Simulation summary

Calculations on Al4CS4 [Cmc21] with DFT-HSE06 yield a volume per atom of 19.7 Å³ per atom.